r2SCAN run on PtCoBa2O6 [P-3m1, trigonal] finished: theoretical density = 7.36 g/cm3, energy relative to the most stable decomposition products = 26 meV/atom, energy of cohesion = 5.02 eV atom⁻¹, total DOS at the Fermi energy = 0.37 per eV per atom
r2SCAN run on La5S8I15 [P1] finished: theoretical density = 3.81 g/cm3, energy relative to the most stable decomposition products = 21 meV/atom, energy of cohesion = 3.47 eV atom⁻¹
r2SCAN run on MnCoSe3 [R3c, rhombohedral] finished: theoretical density = 6.24 g/cm3, energy relative to the most stable decomposition products = 100 meV/atom, energy of cohesion = 3.58 eV atom⁻¹, total DOS at the Fermi energy = 0.29 per eV per atom
r2SCAN+U run on TiHg2LiF6 [C2, monoclinic] finished: theoretical density = 5.91 g/cm3, energy relative to the most stable decomposition products = -4 meV/atom, total DOS at the Fermi energy = 0.04 per eV per atom
r2SCAN+U+rVV10 run on MnLaO3 [Pnma, orthorhombic] finished: theoretical density = 6.69 g/cm3, energy relative to the most stable decomposition products = -36 meV/atom, total DOS at the Fermi energy = 0.09 per eV per atom [experimental value: density 6600 kg/m³ (298 K, from lattice constants)]
r2SCAN run on PtCu2Y2Ba3O10 [C2/m, monoclinic] finished: theoretical density = 6.88 g/cm3, energy relative to the most stable decomposition products = -12 meV/atom, energy of cohesion = 5.54 eV atom⁻¹
r2SCAN run on CoTh [R-3m, rhombohedral] finished: theoretical density = 10.46 g/cm3, energy of cohesion = 5.35 eV atom⁻¹, total DOS at the Fermi energy = 0.575 per eV per atom
r2SCAN run on Pb2TlSm [I4/mmm, tetragonal] finished: theoretical density = 11.20 g/cm3, energy relative to the most stable decomposition products = 35 meV/atom, total DOS at the Fermi energy = 0.45 per eV per atom
r2SCAN run on α-V2O5 finished: theoretical density = 3.39 g/cm3, energy relative to the most stable decomposition products = -53 meV/atom, energy of cohesion = 5.83 eV atom⁻¹ [experimental value: density 3.357 g/cm³, cohesive energy 5.6292 eV per atom (0 K)]
r2SCAN+U+rVV10 run on WHI2 [Cmcm, orthorhombic] finished: theoretical density = 6.34 g/cm3, energy relative to the most stable decomposition products = 135 meV/atom
r2SCAN run on V2IrB2 [P4/mbm] finished: theoretical density = 10.22 g/cm3, energy relative to the most stable decomposition products = 96 meV/atom, energy of cohesion = 6.47 eV atom⁻¹, total DOS at the Fermi energy = 0.74 per eV per atom
r2SCAN run on In3Sc [I4/mmm, tetragonal] finished: theoretical density = 7.09 g/cm3, energy relative to the most stable decomposition products = 13 meV/atom, energy of cohesion = 3.19 eV atom⁻¹, total DOS at the Fermi energy = 0.44 per eV per atom
PBE run on Ir2Gd [P63/mmc, hexagonal] finished: theoretical density = 16.38 g/cm3, energy relative to the most stable decomposition products = 8 meV/atom, energy of cohesion = 6.89 eV atom⁻¹, total DOS at the Fermi energy = 0.24 per eV per atom
r2SCAN run on V3Cr2Se6 [R-3, rhombohedral] finished: theoretical density = 5.72 g/cm3, energy relative to the most stable decomposition products = 10 meV/atom, energy of cohesion = 4.25 eV atom⁻¹
r2SCAN+D3 run on Cd2(OH)4·3H2O [C2] finished: theoretical density = 3.53 g/cm3, energy relative to the most stable decomposition products = 13 meV/atom
r2SCAN run on Co2Hf2SbAs [P-4m2, tetragonal] finished: theoretical density = 10.82 g/cm3, energy relative to the most stable decomposition products = 33 meV/atom, energy of cohesion = 5.32 eV atom⁻¹
PBE run on Al2YSi2 [P-3m1, trigonal] finished: theoretical density = 3.28 g/cm3, energy relative to the most stable decomposition products = 9 meV/atom, energy of cohesion = 4.42 eV atom⁻¹, total DOS at the Fermi energy = 0.33 per eV per atom
PBE run on Gd2CO [I41/amd, tetragonal] finished: theoretical density = 8.88 g/cm3, energy relative to the most stable decomposition products = -45 meV/atom, energy of cohesion = 6.23 eV atom⁻¹, total DOS at the Fermi energy = 0.10 per eV per atom
PBE run on Zr2NiNaF11 [C2/m, monoclinic] finished: theoretical density = 3.59 g/cm3, energy relative to the most stable decomposition products = -9 meV/atom, energy of cohesion = 5.29 eV atom⁻¹
PBE run on ReGa2Ge [P21/c], no spin finished: theoretical density = 8.83 g/cm3, energy of cohesion = 4.30 eV atom⁻¹
r2SCAN+rVV10 run on RbNaCu2O4 [Pmmn] finished: theoretical density = 4.05 g/cm3, energy relative to the most stable decomposition products = 36 meV/atom, energy of cohesion = 3.84 eV atom⁻¹
r2SCAN+rVV10 run on LiSbBr6 [R-3, rhombohedral] finished: theoretical density = 4.46 g/cm3, energy of cohesion = 2.40 eV atom⁻¹
r2SCAN run on Ni2ScGe [Cmcm, orthorhombic] finished: theoretical density = 6.91 g/cm3, energy relative to the most stable decomposition products = 67 meV/atom, energy of cohesion = 4.90 eV atom⁻¹, total DOS at the Fermi energy = 0.44 per eV per atom
r2SCAN+rVV10 run on YLi3I6 [R-3, rhombohedral] finished: theoretical density = 4.44 g/cm3, energy relative to the most stable decomposition products = 5 meV/atom, energy of cohesion = 3.26 eV atom⁻¹